DFT results

- 1T-vanadium diselenide: r2SCAN+rVV10 magnetic moment 0.36 μB per atom
- AlMg3Ti4 in P4/mmm, same cell size and shape as Mg3Sc4Al: HSE magnetic moment 0.72 μB per atom
- Hf2CrN in R-3m: HSE magnetic moment 1.08 μB per atom
- Fe3Mn5 in R32: optB88-vdW magnetic moment 1.31 μB per atom
- spinel nickel germanate: r2SCAN+rVV10 magnetic moment 0.57 μB per atom
- CdV2O4 in Fd-3m: r²SCAN (remark: not the ground state) magnetic moment 0.57 μB per atom
- Al3CoRh2 in P4/mmm: r²SCAN magnetic moment 0.08 μB per atom
- CrFe3NiPd in R3m: GGA-PBEsol (remark: doubtful: the cells may be in different spin or electronic states, so their differences needn't come from the stated change) magnetic moment 0.75 μB per atom